Simulation summary

[HSE06] Si dangling bond with two Si back bonds and one O back bond near the Si(001)/HfSiO₄ interface after H addition, top interface HfSiO₄/Si(001), no. 1, 0.7 Å on the Si side (remark: one site in one model; a lower structure may be missing; this method missed its lab check): binding energy (positive if bound) relative to a free H atom (charge 0 before and after) = 3.54 eV, binding energy (positive if bound) relative to a free H atom (Fermi level at the VBM of Si) = 3.18 eV, binding energy (positive if bound) relative to a free H atom (Fermi level at mid-gap of Si) = 3.54 eV, binding energy (positive if bound) relative to a free H atom (Fermi level at the CBM of Si) = 3.47 eV
[r2SCAN] a Ga dangling bond (backed by three N) with added H near the interface of Si3N4 on the polar faces of GaN, 0.6 Å into the GaN from interface 1, the Ga face, (0001), of GaN against Si3N4 (remark: one site in one model; a lower structure may be missing; a form with H as a separate proton is probably lower; not checked against measurements): binding energy (positive if bound) relative to a free H atom (charge 0 before and after) = 3.54 eV, binding energy (positive if bound) relative to a free H atom (Fermi level at the VBM of GaN) = 1.57 eV
[HISS] Fe on Ga's site with added H near the interface of SiO2 on the polar faces of GaN, distance from interface 1 3.2 Å, within GaN, (0001) Ga-face in contact with SiO₂ (remark: one site in one model; its depth differs with its charge; not checked against measurements): binding energy (positive if bound) relative to a free H atom (charge +1 before and after) = 4.15 eV, binding energy (positive if bound) relative to a free H atom (charge 0 before and after) = 2.77 eV, binding energy (positive if bound) relative to a free H atom (charge -1 before and after) = 1.47 eV, binding energy (positive if bound) relative to a free H atom (Fermi level at the VBM of GaN) = 3.99 eV, binding energy (positive if bound) relative to a free H atom (Fermi level at mid-gap of GaN) = 2.77 eV, binding energy (positive if bound) relative to a free H atom (Fermi level at the CBM of GaN) = 1.47 eV
[HISS] Au on Si's site with added H near the interface of SiO2 on Si0.75Ge0.25(001) strained to Si, Si₀.₇₅Ge₀.₂₅ side of interface 1, d = 3.6 Å (remark: one site in one model; not checked against measurements): binding energy (positive if bound) relative to a free H atom (Fermi level at the CBM of Si0.75Ge0.25) = 2.02 eV
[r2SCAN] an O vacancy with added H near the interface of amorphous HfO2 on amorphous Al2O3, 5.0 Å into the amorphous Al2O3 from interface 1 (remark: one site in one model; includes a wider rearrangement of the stack; an unsure charge correction; not checked against measurements): binding energy (positive if bound) relative to a free H atom (charge +1 before and after) = 3.56 eV
[HSE06] Ga vacancy containing extra H near the interface of amorphous HfO₂ on amorphous InGaZnO₄, at a depth of 1.0 Å in amorphous InGaZnO₄ from interface 1 (remark: one site in one model; includes a wider rearrangement of the stack; not checked against measurements): binding energy (positive if bound) relative to a free H atom (charge 0 before and after) = 4.19 eV, binding energy (positive if bound) relative to a free H atom (charge -1 before and after) = 2.56 eV
[HISS] C on O's site with added H near the interface of amorphous Al2O3 on bixbyite In2O3(001), 0.4 Å into the amorphous Al2O3 from interface 1 (remark: one site in one model; not checked against measurements): binding energy (positive if bound) relative to a free H atom (charge -1 before and after) = 4.32 eV, binding energy (positive if bound) relative to a free H atom (Fermi level at the CBM of bixbyite In2O3) = 3.86 eV
[HISS] C on O's site with added H near the interface of amorphous Al2O3 on amorphous InGaZnO4, 0.1 Å into the amorphous InGaZnO4 from interface 2 (remark: one site in one model; includes a wider rearrangement of the stack; an unsure charge correction; its depth differs with its charge; the passivant doesn't stay bonded at the defect; not checked against measurements): binding energy (positive if bound) relative to a free H atom (Fermi level at the VBM of amorphous InGaZnO4) = 5.75 eV, binding energy (positive if bound) relative to a free H atom (Fermi level at mid-gap of amorphous InGaZnO4) = 3.98 eV